According to PET-OMat-S (machine-learned potential), Pb4HgS4Se [Cm] has a bulk modulus B of 23 GPa.